compound  symmetry  functional  remark  formation energy from the elements [eV per atom]
Cu2 S1 Se3 Si1 Zn1  Cc  AM05  doubtful: it includes the strain energy of another functional's geometry  -0.33
Ag1 Pt5 Se1  P4/mmm  PBEsol  -  0.06
ordered La$_3$In$_{0.75}$Al$_{0.25}$  P4/mmm  r2SCAN  -  -0.35
Ag1 Ba1 Cu2  R$\bar{3}$m  r2SCAN  -  -0.05
Hf1 Se6 Ta1 Zr1  R3  LDA  -  -1.15
In3Al2P5  P4/mmm  PET-OMat-S (machine-learned potential)  -  0.07
Ba2 Ga1 O8 Sc3  P3  revTPSS  doubtful: it includes the strain energy of another functional's geometry  -2.87
Cu1 Ta1 W2  Fm$\bar{3}$m  HSE06  doubtful: it includes the strain energy of another functional's geometry  0.56